Simulation summary

Task: estimate the TPSS result for a film, in (001) orientation, of Ba2SnO4 (t ≈ 13 Å, outermost Ba atoms replaced with Pb).
Answer: ionization energy 5.10 eV

Task: estimate the LDA result for a (100)-oriented surface of CdHg4S5 [Imm2, No. 44] (8.3 Å slab).
Answer: ionization energy 5.89 eV

Task: estimate the PBE result for a (100)-oriented surface of Ga5As3Sb2 [C2, No. 5] (9.4 Å slab).
Answer: ionization energy 4.52 eV

Q: What does LDA give for a (11-20)-oriented surface of ScCu2GaO4 [P-3m1, No. 164] (6.2 Å slab)?
A: The ionization energy is 4.90 eV.

Q: What does HSE06@PBE give for a (11-20)-oriented surface of GaAl2N3 [P3m1, No. 156] (4.7 Å slab)?
A: The ionization energy is 6.22 eV.

Task: estimate the HSEsol result for a (100)-oriented surface of ferroelectric orthorhombic HfO2 (10.4 Å slab) (remark: doubtful: the cells may differ in a second way, such as a distortion that only some of them made, so their differences needn't come from the stated change).
Answer: ionization energy 8.35 eV

Q: What does PBE+D3(BJ) give for a sheet of H2CdO2 [P-3m1] (4 layers)?
A: The ionization energy is 4.30 eV.

Q: What does SCAN give for a 2D sheet of 24H-CdI2 [P3m1, No. 156] (4L)?
A: The ionization energy is 6.59 eV.

Task: estimate the PBE result for a (0001)-oriented surface of Tl6TeO6 [R-3, No. 148] (7.5 Å slab).
Answer: ionization energy 5.50 eV

Task: estimate the HSE06@PBE result for a (100)-oriented surface of tetragonal ZrO2 (7.2 Å slab).
Answer: ionization energy 7.03 eV

Task: estimate the r2SCAN result for a (11-20)-oriented surface of CaSiGe [R3m, No. 160] (9.7 Å slab).
Answer: ionization energy 3.24 eV

Q: What does HSE06@PBE give for a (11-20)-oriented surface of InAlPAs [R3m, No. 160] (6.1 Å slab)?
A: The ionization energy is 5.70 eV.

Task: estimate the PBEsol result for the (11-20) surface of InAlN2 [R3m] (6.6 Å film).
Answer: ionization energy 5.34 eV

Task: estimate the PBE result for the (11-20) surface of ScZnInO4 [R3m] (3.4 Å film).
Answer: ionization energy 5.97 eV

Task: estimate the HSE06@PBE result for a (110)-oriented surface of zincblende SiGe (H-terminated 11.8 Å slab).
Answer: ionization energy 4.81 eV

Q: What does AM05 give for a (010)-oriented surface of Ga3As2Sb [Imm2, No. 44] (12.5 Å slab)?
A: The ionization energy is 4.50 eV.